First-principles data

formula; space group; system; theory; remark; result
La3LuAu4O4; I4mm; -; optPBE-vdW; doubtful; electron band mass 0.16 m0
ordered In₀.₄Al₀.₆P; I4̄m2, No. 119; at 3 GPa; DFT-PBEsol; -; calculated E_gap 1.2 eV
InSn; P4/mmm, No. 123; +1% uniaxial strain along [100]; r2SCAN+SOC; -; "density of states within about 0.2 eV of the Fermi energy 0.493 states/eV per atom; average electron speed at the Fermi level 11.69 10⁵ m/s"
ScInAl2N4; P2/m; +1% biaxial strain in the (001) plane; OFR2; -; "strain-induced change in total energy 3.119 meV atom⁻¹; average of the two in-plane principal stresses (tension taken as positive) 5.133 GPa"